Simulation summary

| compound | space group | method | V/N [Å3/atom] |
|---|---|---|---|
| HfCo4Pt | F-43m | GGA-PBEsol | 12.5 |
| Cd2HgZn2Te5 | R3m | GGA-PBEsol | 31.7 |